Computed values

## gaseous Sb(vinyl)⁻, doublet, anion of: vinylantimony
ωB97X-D3(BJ) results
Hirshfeld charge on the Sb atom: -0.59 e
Hirshfeld charge on the vinyl ligand: -0.41 e
Hirshfeld spin population on the Sb atom: 0.93
Hirshfeld spin population on the vinyl ligand: 0.07

## gas-phase reaction SnF3Cl → SnF3 + Cl
r²SCAN-D4//PBE0-D3(BJ) results
bond dissociation enthalpy at 298 K: 343.0 kJ/mol

## gas-phase reaction GeH3(nPr) → GeH2 + C3H8
transition-state theory on ωB97M-V//PBE0-D3(BJ) results
remark: not checked against measurements
log10 of the high-pressure rate constant in s⁻¹ (200 °C): -14.1
log10 of the high-pressure rate constant in s⁻¹ (300 °C): -9.2
log10 of the high-pressure rate constant in s⁻¹ (400 °C): -5.8

## the gas-phase ligand exchange GeH4 + Al(CH3)3 → GeH3CH3 + AlH(CH3)2
transition-state theory with Eckart tunneling on ωB97M-V//ωB97X-D3(BJ) results
remark: not checked against measurements
log10 of the rate constant in cm³ molecule⁻¹ s⁻¹ (100 °C, high-pressure limit): -30.3
log10 of the rate constant in cm³ molecule⁻¹ s⁻¹ (200 °C, high-pressure limit): -26.7
log10 of the rate constant in cm³ molecule⁻¹ s⁻¹ (300 °C, high-pressure limit): -24.3
log10 of the rate constant in cm³ molecule⁻¹ s⁻¹ (400 °C, high-pressure limit): -22.6

## NH₃ on H-terminated Ge(111), all top-layer Ge dangling bonds capped by H, non-dissociative adsorption, θ = 0.80 nm⁻²
r²SCAN+rVV10 results
remark: not checked against measurements
adsorption energy (negative if bound): -0.16 eV

## bare Mo(110) slab, surface Mo atom (bonded to H and 10 Mo, and to 2 C of the adsorbate; 0.1 Å above the adsorbate-free surface's top heavy atom) beside intact adsorbed acetylacetone (enol), surface coverage 0.89 nm⁻²
r²SCAN+rVV10 results
bond length Mo-H: 2.04 Å
shortest bond length Mo-Mo: 2.70 Å
longest bond length Mo-Mo: 3.17 Å
shortest bond length Mo-C (to the adsorbate): 2.40 Å
longest bond length Mo-C (to the adsorbate): 2.55 Å

## Cu(111) (clean surface), bis(ethylcyclopentadienyl)ruthenium adsorbed on a full inhibitor layer of hexanethiol (bound by HexSH → C6H13S* + ½ H2; 6.1 per nm²), less one molecule per cell,, supercell area of 1.48 nm²
rev-vdW-DF2//r²SCAN+rVV10 results
remark: not checked against measurements
molecular adsorption energy (negative if bound): -0.54 eV

## methylated amorphous SiO2 (a model of SiOCH), with 2.8 Si-CH3 and 1.4 OH per nm², reaction O-H* + MoOCl4 → O-MoOCl3* + HCl, 1.45 nm² cell, gas at 10 Pa
transition-state theory on rev-vdW-DF2//r²SCAN+rVV10 results
remark: this method missed its lab check on sticking probabilities; one patch of a glass that a learned potential made; the slab may have a lower form
Arrhenius activation energy of the reaction from the adsorbed state (250 °C): 0.52 eV
log10 of the rate constant of the reaction from the adsorbed state in s⁻¹ (250 °C): 7.6
log10 of the reverse rate constant in s⁻¹ (250 °C): 9.1
log10 of the reaction probability per collision (250 °C): -4.6

## single Cu adatom on the W(110) surface whose outermost layer is one-quarter Au
r²SCAN+rVV10 results
remark: the added element's arrangement is assumed
energy change on exchange with a surface atom: -0.284 eV

## amorphous mixed oxide of indium, gallium and zinc in the atomic proportions 1:3:2, O atom (bonded to 3 Ga; 3.31 Å from the defect) at an O vacancy holding one H (charge +1; as H on metal; the missing O was bonded to 2 Ga and 1 Zn; nearest metals Ga at 1.7 Å, Zn at 1.9 Å, Ga at 2.1 Å, Ga at 2.9 Å and In at 3.5 Å)
r²SCAN results
remark: not checked against measurements; a learned potential made the glass; without the cell's charged background, about 0.2 eV higher per unit of positive charge; with the core hole its sign may differ
initial-state O 1s binding-energy shift (relative to its element's mean in the defect-free film): 0.51 eV
initial-state O 1s binding-energy shift (relative to the same atom without the defect): 0.02 eV

## isolated F adatom on single-layer WSe₂
r²SCAN+rVV10 results
distance to the nearest Se atom (at its lowest site): 2.02 Å
height above the clean surface's outermost atom (at its lowest site): 1.74 Å
Bader charge (at its lowest site): -0.59 e
magnitude of its Hirshfeld spin moment (at its lowest site): 0.28 μB

## reaction Ir(CH2CHCH2)(CO)3(g) + AlI3(g) + 1/2 H2(g) → IrAl(s) + CH3CHCH2(g) + 3 CO(g) + 3/2 I2(g)
r²SCAN+rVV10//rev-vdW-DF2 results
remark: this method missed its lab check, putting depositions too far uphill
electronic reaction energy: 2.43 eV
reaction free energy with each gas at 1 bar (200 °C): 0.40 eV
reaction free energy with each gas at 1 bar (300 °C): -0.01 eV
reaction free energy with each gas at 1 bar (400 °C): -0.40 eV